clean AlN(10-10) slab, surface Al atom (bonded to 3 N, and to O of the adsorbate; 0.1 Å above the adsorbate-free surface's top heavy atom) beside reacted EtOH (split into C2H5O (on Al) and H (on N)), coverage = 1.08/nm2 by r²SCAN on r²SCAN+rVV10 geometries (remark: other products may be lower) => Bader charge on Al in the ground state 2.43 e, Bader charge on Al in the core-hole state, including the charge of the hole 2.78 e
interstitial Al atom in hydrogenated amorphous carbon (a-C:H) containing 36 at.% H, charge 0 e, most stable site in each amorphous cell, cell-averaged by DFT-r2SCAN (remark: the glass is a bond-switching model; an electronic state is unsure) => Bader charge of Al 1.90 e, net spin moment 1 μ_B
clean RuAl(110) slab, surface Al atom (bonded to 6 Ru and 3 Al, and to Cl of the adsorbate; level with the adsorbate-free surface's top heavy atom) beside reacted ClF3 (split into Cl (on Al and Ru), F (on Al and Ru) and 2 × F (on Al)), coverage = 1.00/nm2 by r²SCAN on r²SCAN+rVV10 geometries (remark: other products may be lower) => Bader charge on Al in the ground state 1.90 e, Bader charge on Al in the core-hole state, including the charge of the hole 0.62 e
an extra Al atom in borophosphosilicate glass with three B and two P to 14 Si, charge +1, mean over cells by DFT-r2SCAN (remark: the glass is a bond-switching model) => Q<sub>Bader</sub>(Al) at the initial minimum of the migration path 2.60 e, net spin moment at the initial site of the migration path 0 μ_B, distance from Al to its nearest atom at the start of migration 1.70 Å, distortion energy of the amorphous matrix in the initial state of migration 9.86 eV
α-Al2O3 (R-3c), F on O's site next to a vacancy of O, charge -1 by DFT-r2SCAN (remark: leaves out electrons in basins with no nucleus) => Bader effective charge of an individual Al atom at a distance of 2.9 Å from the defect center 2.46 e, Bader effective charge of an individual O atom at a distance of 3.0 Å from the defect center -1.70 e, Bader effective charge of an individual Al atom at a distance of 3.1 Å from the defect center 2.51 e, Bader effective charge of an individual O atom at a distance of 3.2 Å from the defect center -1.67 e, Bader effective charge of an individual Al atom at a distance of 3.3 Å from the defect center 1.28 e, Bader effective charge of an individual O atom at a distance of 3.5 Å from the defect center -1.68 e
Al interstitial in a-SiO<sub>2</sub>, net charge 0, mean of the cells by DFT-r2SCAN (remark: a learned potential made the glass) => Q<sub>Bader</sub>(Al) at the initial minimum of the migration path 2.48 e, net spin moment at the initial site of the migration path 1 μ_B, distance from Al to its nearest atom at the start of migration 1.71 Å, distortion energy of the amorphous matrix in the initial state of migration 10.36 eV
O-precovered Ru(0001) (0.25 ML, hcp sites, 2×2), Al atom (bonded to 2 C, and to O and Ru of the surface) of intact adsorbed AlMe3, coverage = 0.99/nm2 by r²SCAN on r²SCAN+rVV10 geometries (remark: partly dissociated, with a bond stretched by over 18%; at best metastable, as a reacted form is lower) => Bader charge on Al in the ground state 2.29 e, Bader charge on Al in the core-hole state, including the charge of the hole 1.94 e, number of electrons gained by the adsorbate on core-hole formation from Bader analysis, which overestimates the charge transfer 1.06
ZrN (Fm-3m), Al migration by the interstitial mechanism by DFT-r2SCAN => QTAIM charge of Al in the ground-state configuration 2.41 e, magnetic moment of Al in the lowest-energy state 0.0 μ_B, ΔV<sub>rel</sub> (ground state) 17.0 Å^3, nearest aluminum-nitrogen separation in the lowest-energy state 1.86 Å, nearest aluminum-zirconium separation in the lowest-energy state 2.40 Å
interstitial Al in fluorinated silica glass (SiOF) containing 7% F, charge +2 e, most stable site in each amorphous cell, cell-averaged by DFT-r2SCAN (remark: the glass is a bond-switching model) => Bader charge of Al 1.89 e, net spin moment 1 μ_B
monoclinic ZrO2(010) between TiN(001) electrodes with 5.5 more O per nm², added Al atom (bonded to 5 O at 1.75 to 2.08 Å; 3.4 Å into the monoclinic ZrO2(010) from the electrode's outer plane) at Al on Zr's site (3.4 Å into the monoclinic ZrO2(010) from the electrode's outer plane) in a stack by DFT-r2SCAN (remark: one small model of the interface; includes a wider rearrangement of the stack; atoms move off their sites) => Bader charge on Al in the ground state 2.59 e, electron gain on the core-hole atom in bands within about 1 eV of the Fermi level 0.00
clean NiAl(110) slab, surface Al atom (bonded to 6 Ni and 3 Al, and to Cl of the adsorbate; 0.1 Å above the adsorbate-free surface's top heavy atom; one of 4 alike) beside intact adsorbed TiCl4, coverage = 1.08/nm2 by r²SCAN on r²SCAN+rVV10 geometries => Bader charge on Al in the ground state 1.72 e, Bader charge on Al in the core-hole state, including the charge of the hole 0.23 e
one aluminum atom on a free-standing graphene sheet with a 21.8° tilt boundary of 5- and 7-membered carbon rings, at the site where it adsorbs by r²SCAN+rVV10 => Bader charge of Al 0.84 e, nearest-neighbor Al–C distance 2.38 Å
quartz (SiO<sub>2</sub>) (P3<sub>2</sub>21, #154), aluminum–sulfur complex (Al<sub>Si</sub>–S<sub>O</sub>), charge +1, atom: Al with 4 O at 1.68 to 1.96 Å, part of the defect by DFT-r2SCAN => ground-state Bader charge of Al 2.49 e
single Al impurity atom in glassy SiO<sub>2</sub> with 1 OH group to 6 Si, charge +2 e, most stable site in each amorphous cell, cell-averaged by DFT-r2SCAN (remark: the glass is a bond-switching model) => Bader charge of Al 2.13 e, net spin moment 1 μ_B
SiC (F-43m), Al on C's site at the intrinsic stacking fault on (111), charge -1 by r²SCAN (VASP) => aluminum Bader net charge at the nearest site to the fault plane 1.9 e, distance from Al on the site closest to the fault plane to its nearest Si neighbor 2.177 Å, off-center displacement of Al at the site closest to the fault plane 0.02 Å, Bader charge on Al in the bulk-like region far from the fault 2.0 e, shortest Al–Si bond length far from the fault 2.180 Å, Al off-site displacement (far from the fault plane) 0.00 Å
clean Mo(110), Al atom (bonded to 3 C, and to 3 Mo of the surface) of intact adsorbed AlEt3, coverage = 0.89/nm2 by r²SCAN on r²SCAN+rVV10 geometries (remark: at best metastable, as a reacted form is lower) => Bader charge on Al in the ground state 2.12 e, Bader charge on Al in the core-hole state, including the charge of the hole 1.45 e, number of electrons gained by the adsorbate on core-hole formation from Bader analysis, which overestimates the charge transfer 1.27